Computed values

## monoclinic Ca₂FeN₂ [C2/m], sulfur incorporated on the nitrogen sublattice (S_N) (next to 2 Fe), 1 in 12
PBEsol results
remark: not the ground state
substitutional energy: -0.31 eV